- ScMoB2 (Amm2), neutral Sc-on-Mo antisite, 28-atom cell: hybrid DFT (HSE06) density of states N(E) averaged over approximately E_F ± 0.4 eV 0.254 states/eV per atom
- tetragonal Y2ScZn (P4mm), (110) face, t_film = 12.1 Å: HISS WF 3.08 eV
- rhombohedral Ag6TeO8 (R-3), neutral V_{Ag}, 30-atom supercell: SOGGA density of states N(E) averaged over approximately E_F ± 0.4 eV 0.382 states/eV per atom
- rhombohedral VSe2H (R3m), 2D sheet, 1 layer thick: rVV10 conduction band minimum below the vacuum level 4.47 eV